Ag2 Br3 Cl3 Na4 [Amm2, #38] | r²SCAN+D3(BJ)-ATM (remark: doubtful: it includes the strain energy of another functional's geometry) | enthalpy of mixing ΔH$_{mix}$ from the I4/mmm end members Na$_2$AgCl$_3$ and Na$_2$AgBr$_3$: 7.577 meV per atom
Mg5ZnO6 [P-3m1] | PBEsol | volume per atom: 9.4 Å³ per atom
Mn3 Pb1 [P6$_3$/mmc, #194] | optB86b-vdW (remark: doubtful: it includes the strain energy of another functional's geometry) | formation enthalpy: 0.42 eV per atom
PbHgSeTe [P-6m2], on the lattice of SnHgSeTe | r²SCAN+rVV10 | electronic density of states near the Fermi level (within about 0.2 eV): 0.177 states/eV per atom
Cl2 Mn1 O2 Sr2 [I4/mmm, #139] | r2SCAN | volume per atom: 18.6 Å³ per atom
lead titanate (PbTiO$_3$) [Imma, #74] | HSE06 | computed band gap E$_g$: 2.91 eV
Ba1 N2 Ti1 [P4/nmm, #129] | r2SCAN | ρ: 5.539 g/cc | mean nearest-neighbor separation: 2.140 angstrom | a-axis length: 3.988 angstrom | length of lattice vector c: 8.039 angstrom | average of the 5 shortest interatomic distances from the Ti site: 2.039 angstrom
Ag2 Ca1 Ga2 Sr1 [P$\bar{3}$m1, #164] | WC | electronic density of states near the Fermi level (within about 0.2 eV): 0.649 states/eV per atom
Cs2 Hg1 Pb1 Se4 [I$\bar{4}$, #82] | PET-OMAD-S (machine-learned potential) | formation enthalpy: -0.62 eV per atom
Cu4Pt [C2/m] | EAM (force field) (remark: without LO-TO splitting) | highest Γ-point phonon frequency: 264 cm⁻¹
Ta2Se3 [P21/m], +2.4% biaxial strain in the (100) plane | PBEsol+SOC | electronic density of states near the Fermi level (within about 0.2 eV): 0.435 states/eV per atom
fluorite-type cobalt disilicide [Fm$\bar{3}$m, #225] | HSE03 | electronic density of states near the Fermi level (within about 0.2 eV): 0.271 states/eV per atom | average electron speed at the Fermi level: 9.397 10⁵ m/s
MoCu3 [Pmmn], on the lattice of MoNi3 | PBEsol (remark: without LO-TO splitting) | highest Γ-point phonon frequency: 311 cm⁻¹
Co1 Ge1 Ti1 [P$\bar{6}$2m, #189], -3.6% uniaxial strain along [11-20] | r2SCAN | length of lattice vector c: 3.754 angstrom | ρ: 7.446 g/cc | mean nearest-neighbor separation: 2.426 angstrom | shortest bond length from Co to its first coordination sphere: 2.332 angstrom | longest Co–neighbour distance in the first coordination sphere: 3.003 angstrom | average lateral strain: 1.138 % [experiment: unstrained Co1 Ge1 Ti1 (Fe2P type, hexagonal, P-62m): a = 6.222, c = 3.727 Å (X-ray diffraction)]
Co1 W2 [I4/mcm, #140] | r2SCAN | a-axis length: 5.938 angstrom | length of lattice vector c: 4.743 angstrom | ρ: 16.94 g/cc | mean nearest-neighbor separation: 2.476 angstrom
As1 Br1 Sr2 [C2/m, #12] | AFQMC | crystal binding energy relative to isolated atoms: 3.702 eV per atom